DFT results

r²SCAN+rVV10 with HSE06 band edges predicts that CaF₂(111) with a Cs₂PbCl₆(111) overlayer has a barrier height for holes going from Cs₂PbCl₆ to CaF₂ of 1.52 eV and a barrier height for electrons going from CaF₂ to Cs₂PbCl₆ of -5.55 eV.
r²SCAN+rVV10 with HSE06 band edges gives SnS₂(0001) with a GaP(111)B overlayer a barrier height for holes going from GaP to SnS₂ of 1.60 eV and a barrier height for electrons going from SnS₂ to GaP of 1.53 eV.
r²SCAN+rVV10 with HSE06 band edges predicts that CdSnP₂(100) with a MgS(100) overlayer has a barrier height for holes going from MgS to CdSnP₂ of -0.881 eV and a barrier height for electrons going from CdSnP₂ to MgS of 1.75 eV.
r²SCAN+rVV10 with HSE06 band edges predicts that PdS₂(001) with a SrMoO₄(001) overlayer has a barrier height for holes going from SrMoO₄ to PdS₂ of -2.88 eV and a barrier height for electrons going from PdS₂ to SrMoO₄ of 1.40 eV.
r²SCAN+rVV10 with HSE06 band edges predicts that MgGeN₂(010) with a PtP₂(110) overlayer has a barrier height for holes going from PtP₂ to MgGeN₂ of 1.76 eV and a barrier height for electrons going from MgGeN₂ to PtP₂ of -0.650 eV.
r²SCAN+rVV10 with HSE06 band edges gives Fm-3m SnF3(100) on F-43m DyNiSb(100) (remark: 4f levels left out) a barrier height for holes going from SnF₃ to DyNiSb of -3.27 eV and a barrier height for electrons going from DyNiSb to SnF₃ of 0.270 eV.
r²SCAN+rVV10 with HSE06 band edges predicts that F-43m AlP(111)A on Fm-3m CaF2(111), fit 2 has a barrier height for holes going from AlP to CaF₂ of 5.88 eV and a barrier height for electrons going from CaF₂ to AlP of -1.34 eV.
r²SCAN+rVV10 with HSE06 band edges predicts that MgSe(100) with a cubic ZrO₂(110) overlayer has a barrier height for holes going from ZrO₂ to MgSe of -2.68 eV and a barrier height for electrons going from MgSe to ZrO₂ of -0.220 eV.
r²SCAN+rVV10 with HSE06 band edges gives LaOS(201) with a ZrOS(100) overlayer a barrier height for holes going from ZrOS to LaOS of -1.64 eV and a barrier height for electrons going from LaOS to ZrOS of -0.674 eV.
r²SCAN+rVV10 with HSE06 band edges predicts that Mg₂Si(110) with a BaF₂(110) overlayer, lattice match 3 has a barrier height for holes going from BaF₂ to Mg₂Si of -6.69 eV and a barrier height for electrons going from Mg₂Si to BaF₂ of 1.60 eV.
r²SCAN+rVV10 with HSE06 band edges predicts that InBr(010) with a trigonal SiO₂(10-11) overlayer, lattice match 2 has a barrier height for holes going from SiO₂ to InBr of -4.36 eV and a barrier height for electrons going from InBr to SiO₂ of 2.20 eV.
r²SCAN+rVV10 with HSE06 band edges gives ZrSe₂(0001) with a Ca₃SiO(110) overlayer a barrier height for holes going from Ca₃SiO to ZrSe₂ of 0.882 eV and a barrier height for electrons going from ZrSe₂ to Ca₃SiO of 0.590 eV.